1. CdGa₂SnO₆ (space group No. 164), (0001)-plane biaxial strain: +2%: PBE+D3(BJ) perpendicular strain ε⊥ along the (0001) normal -5.204 %
2. MgZnSn₂O₆ (space group No. 146), (0001)-plane biaxial strain: +0.75%: PBEsol perpendicular strain ε⊥ along the (0001) normal -0.605 %
3. zirconium nitride (space group No. 194), (0001)-plane biaxial strain: +0.8%: PBEsol perpendicular strain ε⊥ along the (0001) normal -0.358 %
4. tungsten mononitride (space group No. 194), (0001)-plane biaxial strain: -1.5%: PBEsol perpendicular strain ε⊥ along the (0001) normal 0.882 %